{"compound": "FeLa2KO6", "space_group": "No. 148", "method": "PBEsol", "θ_D from the mean sound velocity [K]": 287.2}